Calculated properties

## monoclinic AuORb5 (C2/c, monoclinic)
r²SCAN results
partial DOS of Au 5d states at EF per eV and Au atom: 0.004
partial DOS of O 2p states at EF per eV and O atom: 0.11

## Ca2Pd2Si (Fdd2)
HSE06 results
computed Eg: 0.0 eV

## Ti6Rh5Au (Immm)
r²SCAN results
unscreened plasma frequency: 3.91 eV
RMS Fermi velocity: 3.08 ×10⁵ m/s
ρ0λ product: 11.9 ×10⁻¹⁶ Ω m²
smallest intraband plasma frequency: 3.68 eV
maximum Drude plasma frequency: 4.21 eV
product of resistivity and electron mean free path along the most favourable axis: 10.8 ×10⁻¹⁶ Ω m²

## orthorhombic CaMgSn (Pnma, orthorhombic)
r²SCAN results
incompressibility: 44 GPa

## kasolite (PbUSiO6·H2O)
HSE06 results
computed direct band gap: 3.58 eV
computed energy gap including spin-orbit interaction: 3.39 eV
computed direct band gap with SOC: 3.39 eV

## Sr2FeTcO6 (I4/m)
r²SCAN+U results
imaginary part of the interband dielectric function at 0.5 eV: 1.8
imaginary part of the interband dielectric function at 0.75 eV: 0.39
imaginary part of the interband dielectric function at 1 eV: 0.12
imaginary part of the interband dielectric function at 1.25 eV: 0.03
imaginary part of the interband dielectric function at 1.5 eV: 0.75
imaginary part of the interband dielectric function at 2 eV: 2.4

## triclinic C16H18ClN3O (P-1, triclinic)
r²SCAN+rVV10 results
V/N: 9 Å³ per atom

## ThIr3B2 (P6/mmm)
r²SCAN results
NN Ir–B separation: 2.26 angstrom
NN Th–B separation: 3.16 angstrom

## Sr2Ni3PtSb4 (P-4m2)
r²SCAN results
width of the hyperbolic region: 0.00 eV
mean interband ε″ (800–2500 nm): 30

## monoclinic NbNi2Pt2 (C2/c, monoclinic)
r²SCAN results
V/N: 14 Å³ per atom

## orthorhombic CoHf6N4 (Cmcm, orthorhombic)
HSE06 results
computed Eg: 0.0 eV

## rhombohedral S8TeTi3 (R-3m, rhombohedral)
r²SCAN+rVV10 results
electron occupation of the 3d subshell per titanium atom: 2.6
electron occupation of the 5s subshell per tellurium atom: 1.9
centroid of the occupied Te 5s PDOS (E_VBM = 0): -11.47 eV
electron occupation of the 5p subshell per tellurium atom: 2.9
electron occupation of the 3p subshell per sulfur atom: 4.6
centroid of the occupied S 3p PDOS (E_VBM = 0): -2.67 eV